First-principles data

Task: estimate the HSE06+SOC result for p-type transport in double perovskite BiNaCs$_2$F$_6$ (remark: The holes are so heavy that they may hop rather than move in bands, which the calculation assumes).
Answer: 900 K Seebeck coefficient when doped to 1e+18 carriers per cubic centimeter 832 μV/K, 900 K Seebeck coefficient when doped to 1e+19 carriers per cubic centimeter 634 μV/K, 900 K Seebeck coefficient when doped to 1e+20 carriers per cubic centimeter 435 μV/K and 900 K Seebeck coefficient when doped to 1e+21 carriers per cubic centimeter 231 μV/K

Q: What does r2SCAN give for tetragonal V$_2$Mg$_2$BaO$_8$ (I4$_1$/acd, #142) (at T = 300 K)?
A: The percentage ratio of third-order to harmonic forces under classical thermal sampling is 15, the percentage share of four-phonon interactions in the scattering of heat-conducting phonons is 5 and the tunnelling contribution as a percentage of thermal conductivity is 23.